First-principles data

## H-covered Si(001)-2×1, reaction SiCl2(g) + H* → SiHCl2* (insertion in a surface bond) at a surface Si atom, 2.36 nm² surface cell
HSE06-D3(BJ)//r2SCAN+rVV10 results
remark: not checked against measurements
surface reaction barrier from the adsorbed reactant, E_act: 0.74 eV
transition state energy with respect to the isolated reactants: -0.20 eV
reverse reaction barrier: 1.98 eV
Ea,overall (largest energy increase from any state to a later one): 0.74 eV

## OH-terminated amorphous SiO2 (4.1 OH/nm²), reaction O-H* + (O)2SiH(NMe2)* → (O)3SiH* + HNMe2 (later ligand exchange; following O-H* + SiH(NMe2)3 → O-SiH(NMe2)2* + HNMe2 and then O-H* + O-SiH(NMe2)2* → (O)2SiH(NMe2)* + HNMe2; the grafted Si is bonded to two O of the surface), 1.45 nm² surface cell
ωB97M-V//r2SCAN+rVV10 results
remark: r2SCAN+rVV10 missed its lab check on barriers; may be largely strain; one patch of a glass that a learned potential made
activation energy barrier (Ea): 0.68 eV
Ea,rev (from adsorbed products): 0.50 eV
energetic span δE, max(Ej − Ei) with state j after state i, desorption included: 1.77 eV

## borophosphosilicate glass (BPSG) with 3 B and 2 P atoms per 14 Si atoms (Si28B6P4O75 cell), reaction Si-O + H2O → Si-OH + H-O of one molecule with one Si-O bond, at the bond site of the lowest-energy saddle point identified
r2SCAN on r2SCAN+rVV10 geometries results
remark: barely checked against measurements; the glass is a bond-switching model; probably about 0.2 eV too low, to judge by coupled cluster on molecules; the molecule may have easier ways to react
ΔE‡ relative to the molecule's lowest minimum beside the bond: 1.30 eV

## Si0.5Ge0.5(100), with OH on each dimer's Si and H on its Ge, on alternate sides of the row, reaction O-H* + MoO2Cl2 → O-MoO2Cl* + HCl (first ligand exchange), 1.22 nm² surface cell
HSE06-D3(BJ)//r2SCAN+rVV10 with a ωB97M-V cluster correction results
remark: r2SCAN+rVV10 missed its lab check on barriers; one random arrangement of the alloy
surface reaction barrier from the adsorbed reactant, E_act: 0.78 eV
transition state energy with respect to the isolated reactants: -0.26 eV
Ea,rev (from adsorbed products): 0.80 eV
energetic span δE, max(Ej − Ei) with state j after state i, desorption included: 0.78 eV

## amorphous Al2O3 with an areal fluorine density of 7.2 atoms/nm², etch step HBr(g) → Br (on 1 Al) + H (on 1 O) (HBr splitting its H-Br bond, starting over Al and O), 1.11 nm² surface cell
HSE06-D3(BJ)//r2SCAN+rVV10 results
remark: not checked against measurements; a lower path may exist; a surface atom is also pulled from its site; one patch of a glass that a learned potential made; the surface is metastable, as it has a lower form
E(TS) − E(adsorbed reactants): 0.42 eV
barrier height relative to the separated reactants: -0.26 eV

## β-Si3N4(0001) terminated with 6.0 NH2 and 6.0 NH groups per nm², reaction N-H* + N-Hf(NH2)3* → (N)2Hf(NH2)2* + NH3 (condensation; following N-H* + HfCl4 → N-HfCl3* + HCl and then N-HfCl3* + NH3 → N-HfCl2(NH2)* + HCl and then N-HfCl2(NH2)* + NH3 → N-HfCl(NH2)2* + HCl and then N-HfCl(NH2)2* + NH3 → N-Hf(NH2)3* + HCl; the grafted Hf is bonded to one N and two NH2 of the surface), 1.50 nm² surface cell
r2SCAN+rVV10 results
remark: not checked against measurements
activation energy barrier (Ea): 0.29 eV
Ea,rev (from adsorbed products): 0.67 eV
energetic span δE, max(Ej − Ei) with state j after state i, desorption included: 0.39 eV

## clean m-HfO2(001), etch step PF3(g) → F (on 2 Hf) + PF2 (on 1 Hf and 1 O) (PF3 breaking its P-F bond), 1.06 nm² surface cell
r2SCAN+rVV10 results
remark: not checked against measurements; the surface is metastable, as it has a lower form
forward activation barrier starting from the adsorbed reactant: 0.04 eV
TS energy relative to separated reactants: -0.83 eV
Ea,rev: 2.43 eV
Ea,overall (largest rise from any state to a later one): 0.04 eV

## hydrogen-covered (0001) face of 4H-SiC with bilayer-high surface steps, reaction H* + H* → H2(g) (recombinative desorption) at an atom of a step's edge and the lower terrace's nearest (C-H and Si-H), 2.62 nm² surface cell
r2SCAN+rVV10 results
remark: this method missed its lab check on barriers
activation energy barrier (Ea): 3.79 eV
Ea,rev (from adsorbed products): 0.19 eV

## clean TiN(100) surface, reaction [C4H9S]* + W(CO)6 → [C4H9S]W(CO)5* + CO at a full inhibitor layer of butanethiol (bound by BuSH → C4H9S* + ½ H2; 5.6 per nm²), 1.78 nm² supercell
rev-vdW-DF2//r2SCAN+rVV10 results
remark: not checked against measurements; from a constrained structure, not a true saddle; its electronic state is in doubt; the reference layer relaxed to a lower form
ETS − EIS, with the adsorbed state as initial state (IS): 5.44 eV

## a-TiO2 with a surface OH coverage of 4.1 per nm², reaction O-H* + Hf(MeCp)2Me(OMe) → O-Hf(MeCp)2Me* + MeOH (Hf(MeCp)2Me(OMe) = methoxo(methyl)bis(methylcyclopentadienyl)hafnium), 1.46 nm² supercell
rev-vdW-DF2//r2SCAN+rVV10 results
remark: r2SCAN+rVV10 missed its lab check on barriers; one patch of a glass that a learned potential made
ETS − EIS, with the adsorbed state as initial state (IS): 0.44 eV
TS energy relative to separated reactants: -0.88 eV

## otherwise H-covered Ge(110), reaction Br* + H* → HBr(g) (recombinative desorption) at two bonded surface atoms (Ge-Br and Ge-H), 1.36 nm² cell
RPBE//r2SCAN+rVV10 results
remark: r2SCAN+rVV10 missed its lab check on barriers
activation energy barrier (Ea): 1.65 eV
Ea,rev (from adsorbed products): 0.06 eV
energetic span δE, max(Ej − Ei) with state j after state i, desorption included: 1.65 eV

## amorphous WO3 with 4.1 OH per nm² (a model of tungsten's native oxide), reaction Mo(CO)6 → Mo(CO)5* + CO, 1.46 nm² cell
r2SCAN+rVV10 results
remark: this method missed its lab check on barriers; an approximate top, which may be no true saddle; one patch of a glass that a learned potential made
ETS − EIS, with the adsorbed state as initial state (IS): 1.22 eV
TS energy relative to separated reactants: 0.59 eV

## clean (111) facet of Cu, reaction C4H9S* → C4H9* + S* at a full inhibitor layer of butanethiol (bound by BuSH → C4H9S* + ½ H2; 6.1 per nm²), 1.48 nm² supercell
r2SCAN+rVV10 results
remark: this method missed its lab check on layers' densities and losses
kinetic barrier: 1.55 eV